Simulation summary

3C-silicon carbide, P(Si)–V(C) center, 3C polytype, charge +2, spin 1/2, about C3v symmetry; r2SCAN on HSE06 geometries; sum of C atomic spin populations 0.33 electrons; sum of P atomic spin populations 0.33 electrons; sum of Si atomic spin populations 0.34 electrons
C (Fd-3m), Hg on C's site, charge 0, spin 1, about C2v symmetry; DD-PBE0 on HSE06 geometries; sum of C atomic spin populations 1.71 electrons; sum of Hg atomic spin populations 0.29 electrons